DFT results

Nb₅Se₄ in I4/m, Hf at the Nb position (12-fold site), substitution level 1/15 by r2SCAN+SOC => density of states within about 0.4 eV of the Fermi level 0.525 states/eV per atom
ZrRuPdGa in I-4m2 by GGA-PBEsol => density of states within about 0.4 eV of the Fermi level 0.343 states/eV per atom
Fe₅Al₃ in Im-3m by GGA-PBEsol => density of states within about 0.4 eV of the Fermi level 1.024 states/eV per atom, spin polarisation near the Fermi level -28.31 %, largest spin moment on one atom 2.151 μB
Fe4Co7Pt3 in P4mm by AM05 => density of states within about 0.4 eV of the Fermi level 0.983 states/eV per atom, spin polarisation near the Fermi level -59.83 %, largest spin moment on one atom 2.720 μB
Ti₂NiB₂ in P4/mbm, Pd at the Ni position, substitution level 1/8 by HSE => density of states within about 0.4 eV of the Fermi level 0.373 states/eV per atom
Mg₄AuSn in R-3m, Zn at the Mg position (10-fold site), substitution level 1/16 by DFT-LDA => density of states within about 0.4 eV of the Fermi level 0.370 states/eV per atom
Rh₂WO₆ in P4₂/mnm, vanadium at the W position, substitution level 1/4 by r²SCAN => density of states within about 0.4 eV of the Fermi level 0.292 states/eV per atom
Sc3AlN2 in P63/mmc, C substituting for N, 1 in 16 by r²SCAN => density of states within about 0.4 eV of the Fermi level 0.329 states/eV per atom
ordered Sr₀.₇₅Ca₀.₂₅Rh₂ in Cm by r2SCAN+D3(BJ) (remark: doubtful: the average over energy may be far from the value at the Fermi level itself, and can even change the other way) => density of states within about 0.4 eV of the Fermi level 1.025 states/eV per atom
V7Ni in I4/mmm by GGA-PBEsol => density of states within about 0.4 eV of the Fermi level 1.113 states/eV per atom
Ag3Br2Cl3 in Cm by r²SCAN => density of states within about 0.4 eV of the Fermi level 0.396 states/eV per atom, energy of mixing from Ag3Cl5 and Ag3Br5 in the C2/m structure 0.030 meV/atom
BaPd₅ in P6/mmm, Cd at the Pd position (6-fold site), substitution level 1/30 by r2SCAN-L => density of states within about 0.4 eV of the Fermi level 0.832 states/eV per atom
YTi₂Ni₉ in R-3m by r²SCAN => density of states within about 0.4 eV of the Fermi level 1.065 states/eV per atom, shear modulus (Hill average) 75.87 GPa, Young's modulus (Hill average) 200.3 GPa, elastic constant C11 298.1 GPa, elastic constant C12 137.9 GPa, elastic constant C13 117.7 GPa
Ti₆CuGa₂ in P-62m, neutral Ga-site vacancy, 27-site supercell by TM => density of states within about 0.4 eV of the Fermi level 1.393 states/eV per atom
PtAu₇ in Fm-3m, neutral Au-site vacancy (next to 12 Au), 32-site supercell by r²SCAN => density of states within about 0.4 eV of the Fermi level 0.297 states/eV per atom
Cu3Au-type TiIr₃, W at the Ir position, substitution level 1/24 by r²SCAN => density of states within about 0.4 eV of the Fermi level 0.672 states/eV per atom
Ti₃S₄Se₂ in P3m1 by DFT-LDA => density of states within about 0.4 eV of the Fermi level 0.286 states/eV per atom
YCu2Zn3 in P6/mmm, Au substituting for Cu, 1 in 12 by HSE12s => density of states within about 0.4 eV of the Fermi level 0.403 states/eV per atom
InBi in P4/nmm, Zr at the In position, substitution level 1/16 by DFT-LDA => density of states within about 0.4 eV of the Fermi level 0.457 states/eV per atom
Ru₇CoAl₈ in Cmmm, neutral Al-site vacancy (next to 8 Ru), 32-site supercell by HSE => density of states within about 0.4 eV of the Fermi level 0.599 states/eV per atom
VCo₂Si₃ in R3m by WC => density of states within about 0.4 eV of the Fermi level 0.496 states/eV per atom
Y₄IrIn in F-43m, Ru at the Ir position, substitution level 1/4 by r2SCAN+rVV10 => density of states within about 0.4 eV of the Fermi level 0.754 states/eV per atom
Ti₅Mo₃ in Pmm2, Ta at the Ti position (site 1 of 4), substitution level 1/20 by HISS (remark: doubtful: the cell isn't fully relaxed) => density of states within about 0.4 eV of the Fermi level 0.852 states/eV per atom
Sc₂Ni₅Cu₅ in Pmmm, Hf at the Sc position (next to 10 Cu and 8 Ni), substitution level 1/4 by r2SCAN+SOC => density of states within about 0.4 eV of the Fermi level 0.700 states/eV per atom